Simulation summary

* Co3RhFe2Ga2 [#69]: DFT (r2SCAN) mean interatomic distance between rhodium and its 8 nearest neighbouring atoms 2.507 Å